{"formula": "zinc-blende ZnSe", "sg": "F-43m", "case": "-0.5% uniaxial strain along [110]", "xc": "HSE12s", "computed energy band gap [eV]": 2.61, "observed": "ZnSe (F-43m): band gap = 2.7 eV (p-type)"}
{"formula": "Cd3 Hg3 Se5 Te1", "sg": "P3m1", "case": "(10-10) in-plane biaxial strain of -1.5%, no out-of-plane cell relaxation", "xc": "HISS", "computed energy band gap [eV]": 0.32}
{"formula": "Cd1 Cl4 Hg3 Tl4", "sg": "I-42m", "xc": "HSE12", "computed energy band gap [eV]": 0.00}
{"formula": "Ge1 N2 O1 Si1", "sg": "Cc", "xc": "SCAN0", "computed energy band gap [eV]": 6.54}